At the r2SCAN ΔSCF level, the Mo-vacancy pair (Mo_W–V_Se) in 2H-Se2W (2H polytype, at the measured lattice, charge 0, atom: Se with 1 Mo at 2.49 Å and 2 W at 2.49 Å, 2.5 Å from the defect) (remark: such values missed their lab check, which had only other elements) shows a core-level Se 3d binding-energy shift (relative to the perfect crystal) of -0.12 eV, an initial-state part of the Se 3d shift (relative to the perfect crystal) of -0.11 eV and a final-state (screening) part of the Se 3d shift (relative to the perfect crystal) of -0.01 eV.